First-principles data

According to GGA-PBE, D023 hafnium trialuminide [I4/mmm, no. 139] has a density of states within about 0.2 eV of the Fermi level of 0.297 states/eV per atom, a shear modulus (Hill average) of 81.84 GPa, a Young's modulus (Hill average) of 195.0 GPa, an elastic constant C11 of 206.5 GPa, an elastic constant C12 of 65.63 GPa and an elastic constant C13 of 50.10 GPa. According to GGA-PBEsol, PtPdSi [Pm, no. 6] (+1.5% (001) biaxial strain) has a density of states within about 0.2 eV of the Fermi level of 0.208 states/eV per atom, an energy relative to the unstrained cell of 4.124 meV/atom and a mean in-plane stress, positive in tension of 2.949 GPa. At the GGA-PBEsol level, WNbSi4 [Cmmm, no. 65] shows a density of states within about 0.2 eV of the Fermi level of 0.263 states/eV per atom. According to vdW-DF, VMoZn6 [P4/mmm, no. 123] (+1.6% (100) biaxial strain) has a density of states within about 0.2 eV of the Fermi level of 0.369 states/eV per atom, an energy relative to the unstrained cell of 4.586 meV/atom and a mean in-plane stress, positive in tension of 2.980 GPa. At the GGA-PBEsol level, ZrNb2N3 [Immm, no. 71] (-2% (001) biaxial strain) shows a density of states within about 0.2 eV of the Fermi level of 0.348 states/eV per atom, an energy relative to the unstrained cell of 16.08 meV/atom and a mean in-plane stress, positive in tension of -11.90 GPa. According to GGA-PBEsol, W2IrPt [Pmm2] has a density of states within about 0.2 eV of the Fermi level of 0.513 states/eV per atom and a mean Fermi velocity of 5.151 10⁵ m/s. At the GGA-PBE level, Sr2TiMoS6 [I4/m] shows a density of states within about 0.2 eV of the Fermi level of 0.449 states/eV per atom, a spin polarisation near the Fermi level of 29.26 % and a largest spin moment on one atom of 0.731 μB. At the GGA-PBEsol level, Tl (thallium) [P63/mmc, no. 194] (at 1.5 GPa) shows a density of states within about 0.2 eV of the Fermi level of 0.439 states/eV per atom and a mean Fermi velocity of 11.01 10⁵ m/s. At the GGA-PBEsol level, NbWGeSi3 [Amm2] (+3.6% biaxial strain in the (100) plane, other dimensions held) shows a density of states within about 0.2 eV of the Fermi level of 0.291 states/eV per atom, an energy relative to the unstrained cell of 55.27 meV/atom and a mean in-plane stress, positive in tension of 15.68 GPa. According to GGA-PBE, LiRhIn2 [Fm-3m, no. 225] has a density of states within about 0.2 eV of the Fermi level of 0.386 states/eV per atom, a mean Fermi velocity of 8.741 10⁵ m/s, a shear modulus (Hill average) of 36.65 GPa, a Young's modulus (Hill average) of 96.87 GPa, an elastic constant C11 of 112.0 GPa and an elastic constant C12 of 79.71 GPa. According to r2SCAN+rVV10, a 2D sheet of CuTe (copper monotelluride) has a density of states within about 0.2 eV of the Fermi level of 0.308 states/eV per atom. At the r²SCAN level, Se (selenium) [C2/m, no. 12] (remark: doubtful) shows a density of states within about 0.2 eV of the Fermi level of 0.129 states/eV per atom. According to GGA-PBEsol, BAlSb2 [P3m1, no. 156] has a density of states within about 0.2 eV of the Fermi level of 0.110 states/eV per atom. According to GGA-PBE, RhNiAl2 [P4/mmm, no. 123] has a density of states within about 0.2 eV of the Fermi level of 0.436 states/eV per atom, a mean Fermi velocity of 4.658 10⁵ m/s, a shear modulus (Hill average) of 78.00 GPa, a Young's modulus (Hill average) of 203.8 GPa, an elastic constant C11 of 242.9 GPa and an elastic constant C12 of 135.9 GPa. According to GGA-PBE, HfVN2 [P-6m2, no. 187] has a density of states within about 0.2 eV of the Fermi level of 0.463 states/eV per atom, a mean Fermi velocity of 3.158 10⁵ m/s, a shear modulus (Hill average) of 139.3 GPa, a Young's modulus (Hill average) of 356.5 GPa, an elastic constant C11 of 468.3 GPa and an elastic constant C12 of 166.1 GPa. At the GGA-PBE level, PdAuBi8 [C222, no. 21] (-2.25% [010] uniaxial strain) shows a density of states within about 0.2 eV of the Fermi level of 0.555 states/eV per atom. At the revPBE level, ordered W0.5Mo0.5N [P3m1, no. 156] (+2% (10-10) biaxial strain) shows a density of states within about 0.2 eV of the Fermi level of 0.706 states/eV per atom, an energy relative to the unstrained cell of 13.09 meV/atom and a mean in-plane stress, positive in tension of 8.576 GPa. According to RPBE, GaAlNAs [P3m1, no. 156] (+2.4% [11-20] uniaxial strain) has a density of states within about 0.2 eV of the Fermi level of 0.089 states/eV per atom. According to GGA-PBEsol, FeIrCdPb [P4mm] has a density of states within about 0.2 eV of the Fermi level of 0.942 states/eV per atom, a mean Fermi velocity of 2.347 10⁵ m/s, a spin polarisation near the Fermi level of -48.86 % and a largest spin moment on one atom of 2.600 μB. According to GGA-PBEsol, CaYPS [P4/mmm, no. 123] (-0.8% (100) biaxial strain) has a density of states within about 0.2 eV of the Fermi level of 0.035 states/eV per atom, an energy relative to the unstrained cell of 1.551 meV/atom and a mean in-plane stress, positive in tension of -1.265 GPa. At the vdW-DF-C09 level, Pt2Se3Te [P3m1] (-2.4% biaxial strain in the (0001) plane, other dimensions held) shows a density of states within about 0.2 eV of the Fermi level of 0.550 states/eV per atom, an energy relative to the unstrained cell of 13.40 meV/atom and a mean in-plane stress, positive in tension of -4.250 GPa. At the PBE+U level, Heusler YCu2In [Fm-3m, no. 225] shows a density of states within about 0.2 eV of the Fermi level of 0.357 states/eV per atom and a mean Fermi velocity of 6.748 10⁵ m/s. At the GGA-PBE level, Mo2RhCoAl4 [R-3m, no. 166] (at 12 GPa) shows a density of states within about 0.2 eV of the Fermi level of 1.175 states/eV per atom and a largest spin moment on one atom of 0.884 μB. At the GFN1-xTB (tight binding) level, ZrPt2Se6 [P-3m1, no. 164] (-1% [1-100] uniaxial strain) (remark: doubtful: it relaxed to a cell whose proportions differ from the given one's by over 8%) shows a density of states within about 0.2 eV of the Fermi level of 0.538 states/eV per atom, an energy relative to the unstrained cell of -1.220 meV/atom and a uniaxial stress, positive in tension of -1.341 GPa. At the GGA-PBE level, MoTaAs3 [C2/m, no. 12] (+1% [100] uniaxial strain, lateral dimensions fixed) shows a density of states within about 0.2 eV of the Fermi level of 0.442 states/eV per atom, an energy relative to the unstrained cell of 1.022 meV/atom and a uniaxial stress, positive in tension of 1.802 GPa. At the GGA-PBEsol level, NaSb [P4/mmm, no. 123] (remark: doubtful) shows a density of states within about 0.2 eV of the Fermi level of 0.351 states/eV per atom. According to GGA-PBEsol, TaTiRe2 [P2/m, no. 10] (-1.5% biaxial strain parallel to (001), zero out-of-plane strain) has a density of states within about 0.2 eV of the Fermi level of 0.494 states/eV per atom, an energy relative to the unstrained cell of 14.39 meV/atom and a mean in-plane stress, positive in tension of -10.29 GPa. At the GGA-PBEsol level, Ga2NAs [R3m, no. 160] (+1.5% [1-100] uniaxial strain) shows a density of states within about 0.2 eV of the Fermi level of 0.135 states/eV per atom. According to vdW-DF-C09, WVO4 [P-6m2, no. 187] has a density of states within about 0.2 eV of the Fermi level of 0.354 states/eV per atom, a spin polarisation near the Fermi level of -51.38 % and a largest spin moment on one atom of 0.432 μB. According to PBE+D3, Au3CuSn4 [P2/m, no. 10] has a density of states within about 0.2 eV of the Fermi level of 0.340 states/eV per atom. At the r²SCAN level, TaPtAl2 [I4/mmm] shows a density of states within about 0.2 eV of the Fermi level of 0.550 states/eV per atom and a mean Fermi velocity of 3.653 10⁵ m/s. At the PW91 level, Co2NiSi6 [Immm] shows a density of states within about 0.2 eV of the Fermi level of 0.251 states/eV per atom.